Computed values

Calculations on Cs2MnI4 [P2_1/m, #11] with r²SCAN+U+rVV10 yield a field gradient Vzz (Mn) of -0.73 ×10²¹ V/m², a field gradient's asymmetry (Mn) of 0.89, a quadrupole coupling size (Mn) of 5.81 MHz and a highest NQR line (Mn) of 1.56 MHz.
Calculations on rhombohedral YOF [R-3m, #166] with r²SCAN yield a field gradient Vzz (Y) of 1.51 ×10²¹ V/m², a field gradient's asymmetry (Y) of 0.00, a field gradient Vzz (O) of -0.55 ×10²¹ V/m², a field gradient's asymmetry (O) of 0.00, a quadrupole coupling size (O) of 0.343 MHz and a highest NQR line (O) of 0.103 MHz.
Calculations on TaAlGe [Fdd2, #43] with r²SCAN yield a field gradient Vzz (Ta) of -5.44 ×10²¹ V/m², a field gradient's asymmetry (Ta) of 0.38, a quadrupole coupling size (Ta) of 417 MHz, a highest NQR line (Ta) of 88.0 MHz, a field gradient Vzz (Al) of -2.72 ×10²¹ V/m² and a field gradient's asymmetry (Al) of 0.23.
Calculations on CoFeRhSe4 [P4_122, #91] with r²SCAN yield a field gradient Vzz (Rh) of -2.97 ×10²¹ V/m² and a field gradient's asymmetry (Rh) of 0.00.
With r²SCAN, we obtain for CaRhTeO6 [P312] a field gradient Vzz (Te) of 9.40 ×10²¹ V/m², a field gradient's asymmetry (Te) of 0.17, a field gradient Vzz (O) of -12.0 ×10²¹ V/m², a field gradient's asymmetry (O) of 0.66, a quadrupole coupling size (O) of 7.45 MHz and a highest NQR line (O) of 2.08 MHz.
Calculations on Sr2Fe2OS2F2 [I4/mmm, #139] with r²SCAN yield a field gradient Vzz (Sr) of 0.97 ×10²¹ V/m², a field gradient's asymmetry (Sr) of 0.01, a quadrupole coupling size (Sr) of 7.17 MHz, a highest NQR line (Sr) of 1.20 MHz, a field gradient Vzz (Fe) of 8.53 ×10²¹ V/m² and a field gradient's asymmetry (Fe) of 0.11.
With r²SCAN, we obtain for CaNi5Zn7 [Imm2, #44] a field gradient Vzz (Ca) of 1.28 ×10²¹ V/m², a field gradient's asymmetry (Ca) of 0.06, a quadrupole coupling size (Ca) of 1.27 MHz and a highest NQR line (Ca) of 0.271 MHz.
With r²SCAN, we obtain for Na2Sc2TiS6 [C2/m, #12] a field gradient Vzz (Na) of -0.38 ×10²¹ V/m², a field gradient's asymmetry (Na) of 0.07, a quadrupole coupling size (Na) of 0.948 MHz, a highest NQR line (Na) of 0.474 MHz, a field gradient Vzz (Sc) of 0.42 ×10²¹ V/m² and a field gradient's asymmetry (Sc) of 0.18.